Q: What does HSE06 hybrid DFT give for a freestanding sheet of tungsten disulphide (WS$_{2}$) (+3% equibiaxial in-plane strain)?
A: The E$_{vac}$ − E$_{VBM}$ is 5.97 eV.

Task: estimate the DFT (PBEsol) result for a freestanding sheet of tin(II) sulfide (SnS) (remark: without LO-TO splitting).
Answer: highest Γ-point phonon frequency 297 cm-1

Q: What does DFT (PBEsol) give for Hg$_{4}$SeS$_{3}$ (space group No. 215)?
A: The bulk elastic modulus is 58 GPa.

Task: estimate the MS2 result for KSnO$_{3}$ (space group No. 99) (remark: doubtful: the average over energy may be far from the value at the Fermi level itself, and can even change the other way).
Answer: mean density of states in a window of roughly ±0.2 eV centred on E$_{F}$ 0.890 states/eV per atom